First-principles data

| formula | symmetry | functional | remark | mixing enthalpy with respect to Fm-3m AlAs and Fm-3m AlSb [meV/atom] |
|---|---|---|---|---|
| Al2SbAs | P4/mmm | HSE06 | doubtful: the cell and its end members may not have kept one structure | 70.70 |
| ordered AlSb0.75As0.25 | Pm-3m | PET-OMat-S (machine-learned potential) | doubtful: the cell and its end members may not have kept one structure | 40.11 |
| ordered AlSb0.25As0.75 | Pm-3m | LDA | doubtful: the cell and its end members may not have kept one structure | 54.66 |